First-principles data

Q: What does r²SCAN give for Sr3YZn4 (#123)?
A: The lattice constant a is 3.793 Å, the lattice constant c is 15.21 Å, the density is 4.652 g/cm³, the mean distance to the nearest neighbour is 3.214 Å and the shortest distance between two atoms is 2.995 Å.

Task: estimate the r²SCAN result for Zr_Nb in CsNbCl6 (#166) (1 in 4).
Answer: lattice constant a 6.928 Å, lattice constant c 18.90 Å, mean distance from the doped site to its 6 nearest neighbours 2.467 Å and change in volume per atom 0.319 %